Within r²SCAN+rVV10, S1 Si1 Te1 [P2_1/c] is found to have a binding energy of a hydrogen-like donor of 204.9 meV, an orbital radius of a hydrogen-like donor of 5.2 Å and a static permittivity that screens a point charge of 6.9.

Al2SeS2 [Cc] was studied in r²SCAN+rVV10, where its binding energy of a hydrogen-like donor equals 156.8 meV, its orbital radius of a hydrogen-like donor equals 5.7 Å and its static permittivity that screens a point charge equals 8.1.

Cd2 Cu1 In1 S4 [I-42m] was studied in r2SCAN meta-GGA, where its binding energy of a hydrogen-like donor equals 14.7 meV, its orbital radius of a hydrogen-like donor equals 46.6 Å and its static permittivity that screens a point charge equals 10.5.

Hg1 Mg2 Se3 [Cc] was studied in r²SCAN+rVV10, where its binding energy of a hydrogen-like donor equals 27.8 meV, its orbital radius of a hydrogen-like donor equals 26.1 Å and its static permittivity that screens a point charge equals 10.0.

Within r2SCAN meta-GGA, Ba3 Na1 O6 Ta1 [R-3c] is found to have a binding energy of a hydrogen-like donor of 68.7 meV, an orbital radius of a hydrogen-like donor of 5.5 Å and a static permittivity that screens a point charge of 19.6.

Cu1 O1 Se1 Y1 [P4/nmm] was studied in DFT (PBEsol), where its binding energy of a hydrogen-like donor equals 10.0 meV, its orbital radius of a hydrogen-like donor equals 37.6 Å and its static permittivity that screens a point charge equals 19.2.

orthorhombic SrSnO3 [Pnma] was studied in r2SCAN meta-GGA, where its binding energy of a hydrogen-like donor equals 26.1 meV, its orbital radius of a hydrogen-like donor equals 17.1 Å and its static permittivity that screens a point charge equals 15.9.

Within r2SCAN meta-GGA, kesterite-type Cu2ZnGeS4 is found to have a binding energy of a hydrogen-like donor of 23.9 meV, an orbital radius of a hydrogen-like donor of 28.8 Å and a static permittivity that screens a point charge of 10.4.